Computed values

trigonal HfZrSn₂S₈ in P3m1, No. 156, neutral sulfur vacancy (V_S) (site 2 of 8), 36-atom cell, chemical potentials of the pure elements by PBE+D3(BJ) => E_f 1.78 eV
rhombohedral NbSbF in R3m, No. 160 by DFT-PBEsol => volume 19.9 Å³ per atom
trigonal Ge₂As₂Te₅ in P3̄m1, No. 164, phosphorus replacing germanium (P_Ge), sublattice concentration 1/8 by rev-vdW-DF2 => energy of substitution 1.08 eV
B20 OsSi (001), t_film = 4.7 Å by DFT (r2SCAN) => work function 5.04 eV
IrCu in R-3m, (11-20) surface, 4.0 Å film by DFT (r2SCAN) => surface formation energy 2.48 J m-2
monoclinic YCN (010) in C2/m, No. 12, t_film = 3.7 Å by hybrid DFT (HSE06) => CBM depth below vacuum 3.89 eV
pyrite-type CuTe₂, cobalt replacing copper (Co_Cu), sublattice concentration 1/8 by DFT-PBE => average DOS within approximately ±0.4 eV of the Fermi level 0.575 states/eV per atom
trigonal ScInAlN₃ in P3m1, No. 156, zirconium replacing indium (Zr_In), sublattice concentration 1/4 by DFT (r2SCAN) (remark: doubtful: it includes the strain energy of another functional's geometry) => energy of substitution -3.35 eV
orthorhombic TiGeO₄ (010) in Cmmm, No. 65, t_film = 6.4 Å by LDA+U (remark: doubtful: it includes the strain energy of another functional's geometry) => surface formation energy 1.17 J m-2
trigonal TiSi₃C₄ in P3m1, No. 156 by DFT (r2SCAN) => ΔHf -0.28 eV atom⁻¹
zinc-blende CuBr (110), t_film = 6.1 Å by DFT-PBE => surface formation energy -0.05 J m-2
trigonal ScCuTe₂ (112̄0) in P3m1, No. 156, t_film = 8.5 Å by DFT-PBE => ionization potential (IP) 4.94 eV
orthorhombic Ga₂BAsSb₂ (100) in Imm2, No. 44, t_film = 5.9 Å by DFT (LDA) => work function 4.87 eV
rhombohedral ordered Cd₀.₅Zn₀.₅Se (112̄0) in R3m, No. 160, t_film = 16.8 Å by DFT (r2SCAN) => ionization potential (IP) 5.95 eV
monoclinic LaYO₃ in P2₁/m, No. 11 by DFT (r2SCAN) (remark: doubtful: it includes the strain energy of another functional's geometry) => ΔHf -3.81 eV atom⁻¹
Pt2Mo-type VNi2 in Immm, (001) surface, 11.3 Å film by PET-OMAD-S (machine-learned potential) => surface formation energy 2.76 J m-2
Rb2CaHfSe4 in C2/m, (010) surface, 4.0 Å film by PET-MAD-S 1.6 (machine-learned potential) => surface formation energy 0.31 J m-2
LiBi in P4/mmm by LAK => average DOS within approximately ±0.4 eV of the Fermi level 0.305 states/eV per atom
monoclinic NiPt₅GeSi₅ in Pm, No. 6 by DFT-PBE => density 11.80 g/cc, mean nearest-neighbour distance 2.441 Å, lattice constant a 6.023 Å, b 3.463 Å, c 8.421 Å, β (conventional cell) 91.79 °
rhombohedral In₃Al₂NAs₄ (010) in R3m, No. 160, t_film = 8.1 Å by PET-OMAD-S (machine-learned potential) => surface formation energy 0.50 J m-2
rhombohedral Sb₂Se₃ in R3̄m, No. 166, two-dimensional crystal, layer number N = 1 by r²SCAN+rVV10 => CBM depth below vacuum 4.82 eV [measured: Sb2Se3 (Pnma): electron affinity = 4.15 eV]
monoclinic HfTiNbN₃ in C2, No. 5, arsenic replacing nitrogen (As_N) (site 2 of 3), sublattice concentration 1/15 by DFT-PBEsol => average DOS within approximately ±0.4 eV of the Fermi level 0.384 states/eV per atom
Mo3CrN4 in P-3m1, V substituting for Cr, 1 in 4 by PET-OMat-S (machine-learned potential) => energy of substitution -1.17 eV
hexagonal BaSn₃ in P6₃/mmc, No. 194 by DFT (r2SCAN) (remark: doubtful: it includes the strain energy of another functional's geometry) => ΔHf -0.44 eV atom⁻¹ [measured: formation enthalpy = -189 kJ/mol (relative to gray tin)]